formula, space group, measured, theory, result
MgNaN, P4/nmm, -, r2SCAN, ρ 2.51 g/cc; atomisation energy per atom 2.97 eV atom⁻¹
VGe₂, P6₂22, -, r2SCAN, ρ 7.51 g/cc; energy relative to the most stable decomposition products 94 meV per atom; atomisation energy per atom 4.26 eV atom⁻¹; DOS(E_F) 0.38 per eV per atom
In₆Rb₂As₄Se, Fmm2, -, r2SCAN+rVV10, ρ 5.24 g/cc; energy relative to the most stable decomposition products 56 meV per atom; atomisation energy per atom 2.97 eV atom⁻¹
Y2AlTeSeBr3Cl2, C2/c, -, r2SCAN, ρ 3.51 g/cc; energy relative to the most stable decomposition products 28 meV per atom; atomisation energy per atom 4.22 eV atom⁻¹
Nb₄In₂BaKO₁₂, R3̄m, -, r2SCAN, ρ 6.07 g/cc; energy relative to the most stable decomposition products 116 meV per atom; atomisation energy per atom 5.95 eV atom⁻¹; DOS(E_F) 0.17 per eV per atom
VPbO₃, P2₁/m, -, r2SCAN+U, ρ 6.84 g/cc; energy relative to the most stable decomposition products 2 meV per atom
ScBi, P63/mmc, -, r2SCAN, ρ 7.62 g/cc; energy relative to the most stable decomposition products -194 meV per atom; atomisation energy per atom 4.01 eV atom⁻¹; DOS(E_F) 0.20 per eV per atom
Li4PdGeTe, R3m, -, r2SCAN, ρ 4.34 g/cc; energy relative to the most stable decomposition products 148 meV per atom; atomisation energy per atom 3.04 eV atom⁻¹; DOS(E_F) 0.38 per eV per atom
MgAl2Te4, R-3m, -, r2SCAN+rVV10, ρ 4.51 g/cc; energy relative to the most stable decomposition products 33 meV per atom; atomisation energy per atom 3.42 eV atom⁻¹
PbAs₂O₆, P3̄1m, "density = 6.42 g/cm³ (288 K, specific gravity 15/15 C, crystalline salt)", r2SCAN, ρ 6.57 g/cc; energy relative to the most stable decomposition products -67 meV per atom; atomisation energy per atom 4.24 eV atom⁻¹
TiZrTe, Pnma, -, vdW-DF-cx, ρ 7.45 g/cc; energy relative to the most stable decomposition products -20 meV per atom; DOS(E_F) 0.55 per eV per atom
TlSe-type InGaTe2, I4/mcm, -, r2SCAN, ρ 5.90 g/cc; atomisation energy per atom 2.80 eV atom⁻¹
ZnGa2As2S, Imm2, -, r2SCAN, ρ 4.92 g/cc; energy relative to the most stable decomposition products 51 meV per atom; atomisation energy per atom 3.22 eV atom⁻¹
La₃SrTe₄, Pm3̄m, -, r2SCAN+rVV10, ρ 6.15 g/cc; energy relative to the most stable decomposition products 22 meV per atom; atomisation energy per atom 4.95 eV atom⁻¹; DOS(E_F) 0.53 per eV per atom
Ga₆Ni₁₂Si, R3̄, -, r2SCAN, ρ 8.83 g/cc; energy relative to the most stable decomposition products 95 meV per atom; atomisation energy per atom 4.35 eV atom⁻¹; DOS(E_F) 0.57 per eV per atom
Be₅Te₄S, I4̄m2, -, r2SCAN+rVV10, ρ 4.73 g/cc; energy relative to the most stable decomposition products 60 meV per atom; atomisation energy per atom 3.81 eV atom⁻¹